When AlGa3Sc3 (space group C2/m) is calculated with DFT-r2SCAN, the formation energy is -0.63 eV per atom.

We ran r²SCAN+rVV10 on GeRbS3Y (space group P21/m) and found that its formation energy is -1.54 eV per atom.

We ran DFT-r2SCAN on B33 NiTi and found that its formation energy is -0.40 eV per atom. In the lab, NiTi (phase not stated) shows a formation enthalpy of -16.05 kcal/mol (298 K).

We ran r²SCAN+rVV10 on C26H32N2O13 (space group C2) and found that its formation energy is -0.42 eV per atom.

When Cu2F12Ra2V (space group P-1) is calculated with r²SCAN+U, the formation energy is -3.06 eV per atom.

We ran DFT-r2SCAN on Al3CoSi2Zr3 (space group P-62m) and found that its formation energy is -0.71 eV per atom.

We ran r²SCAN+rVV10 on C10H16N4O8P2 (space group P-1) and found that its formation energy is -0.70 eV per atom.

When Ca6NiSb2 (space group P-62m) is calculated with r²SCAN+rVV10, the formation energy is -0.66 eV per atom.

We ran DFT-r2SCAN on S6Ta3Ti (space group P6322) and found that its formation energy is -1.41 eV per atom.

We ran DFT-r2SCAN on CuNaSe5Zr2 (space group Cmcm) and found that its formation energy is -1.37 eV per atom.

We ran r²SCAN+rVV10 on Ca2Cl7CsK2 (space group I4/mmm) and found that its formation energy is -2.57 eV per atom.

When MnAu5Al2 (space group Pbam) is calculated with DFT-r2SCAN, the formation energy is -0.28 eV per atom.

When Ir5Nb3 (space group Cmmm) is calculated with DFT-r2SCAN, the formation energy is -0.58 eV per atom.

We ran DFT-r2SCAN on CuAg12Au5 (space group C2/m) and found that its formation energy is -0.04 eV per atom.

We ran DFT-r2SCAN on CuHfSc (space group P4/nmm) and found that its formation energy is -0.13 eV per atom.

When Ba6PtCu (space group P-31c) is calculated with DFT-r2SCAN, the formation energy is -0.27 eV per atom.

When Sc3MgO (space group Pmmm) is calculated with DFT-r2SCAN, the formation energy is -1.28 eV per atom.

When B2Np (space group P6/mmm) is calculated with DFT-r2SCAN, the formation energy is -0.55 eV per atom.

We ran r²SCAN+rVV10 on K2PmSmSe4 (space group P2/m) and found that its formation energy is -2.05 eV per atom.

When Ti2V4In3C3 (space group C2/c) is calculated with DFT-r2SCAN, the formation energy is -0.56 eV per atom.

When ordered MoTe0.5Se1.5 (space group P3m1) is calculated with r²SCAN+rVV10, the formation energy is -0.62 eV per atom.

When KCuAsCl6 (space group C2) is calculated with r²SCAN+rVV10, the formation energy is -1.13 eV per atom.

We ran r²SCAN+U+rVV10 on Cl6FeMo (space group P-31c) and found that its formation energy is -1.19 eV per atom.

When Ba4InPd3 (space group Pmm2) is calculated with DFT-r2SCAN, the formation energy is -0.54 eV per atom.

We ran r²SCAN+rVV10 on S8TcTl3U3 (space group R-3m) and found that its formation energy is -1.16 eV per atom.

We ran DFT-r2SCAN on K2Cu(CO3)(PO4) (space group P-1) and found that its formation energy is -1.80 eV per atom.

When GaThZn3 (space group I4mm) is calculated with DFT-r2SCAN, the formation energy is -0.45 eV per atom.

When Mn2TiW (space group P4/mmm) is calculated with DFT-r2SCAN, the formation energy is -0.06 eV per atom.

When Fr4O4Os (space group I4/m) is calculated with r²SCAN+rVV10, the formation energy is -1.39 eV per atom.

When AlBa3 (space group Pnma) is calculated with DFT-r2SCAN, the formation energy is -0.08 eV per atom.

When NiRh4Ir (space group Cmc21) is calculated with DFT-r2SCAN, the formation energy is 0.03 eV per atom.

When Ba3Mg2Au4Ga2 (space group P-3m1) is calculated with DFT-r2SCAN, the formation energy is -0.61 eV per atom.